{"compound": "K3MgPu2O9 (potassium magnesium plutonium oxide)", "space_group": "P-3m1", "method": "r2SCAN meta-GGA", "net spin moment μS from a spin-orbit calculation [μB per formula unit]": 0.90}
{"compound": "BaSr3Au2 intermetallic", "space_group": "C2/m", "method": "r2SCAN meta-GGA", "net spin moment μS from a spin-orbit calculation [μB per formula unit]": 0.10}
{"compound": "Na4LiPu3O12 (sodium lithium plutonium oxide)", "space_group": "Im-3m", "method": "r2SCAN meta-GGA", "net spin moment μS from a spin-orbit calculation [μB per formula unit]": 2.80}
{"compound": "Hf4CuC2S", "space_group": "P-6m2", "method": "r2SCAN meta-GGA", "net spin moment μS from a spin-orbit calculation [μB per formula unit]": 0.00}